1. W(CO)6(g) + 3 H2O2(g) → W(s) + 6 CO2(g) + 3 H2(g): r2SCAN+rVV10//rev-vdW-DF2 (remark: this method missed its lab check, putting depositions too far uphill) electronic contribution to the reaction energy -10.28 eV, reaction free energy at 200 °C with each gas at 1 bar -13.36 eV, reaction free energy at 300 °C with each gas at 1 bar -13.88 eV, reaction free energy at 400 °C with each gas at 1 bar -14.41 eV